DFT results

AcMg2Ga2 (#123) | DFT (r2SCAN) | ρ_calc: 5.65 g/cm³ | cohesion energy: 2.98 eV per atom | density of states at the Fermi energy: 0.48 per eV per atom
TiSi31 (#217) | DFT (r2SCAN) | ρ_calc: 2.33 g/cm³ | E_compound − E_competing phases: 117 meV/atom | cohesion energy: 4.60 eV per atom
Na7Lu8AuS16 (#8), non-spin-polarized | hybrid DFT (HSE06) | ρ_calc: 5.33 g/cm³
tetragonal Mo2B | r2SCAN+rVV10 | ρ_calc: 9.29 g/cm³ | cohesion energy: 6.44 eV per atom | density of states at the Fermi energy: 0.655 per eV per atom; vs measured: density = 9.31 g/cm³ (X-ray density)
Ba2AuO2I (#166) | r2SCAN+rVV10 | ρ_calc: 6.18 g/cm³ | E_compound − E_competing phases: 22 meV/atom | cohesion energy: 4.67 eV per atom
Zn16SbS15 (#217) | DFT (r2SCAN) | ρ_calc: 4.26 g/cm³ | E_compound − E_competing phases: 55 meV/atom | cohesion energy: 3.07 eV per atom | density of states at the Fermi energy: 0.24 per eV per atom
Na7Lu8PdS16 (#160) | DFT-PBEsol | ρ_calc: 5.37 g/cm³ | density of states at the Fermi energy: 0.21 per eV per atom
Ti3PbC (#221), non-spin-polarized | r2SCAN+rVV10 | ρ_calc: 7.86 g/cm³ | cohesion energy: 5.64 eV per atom | density of states at the Fermi energy: 0.816 per eV per atom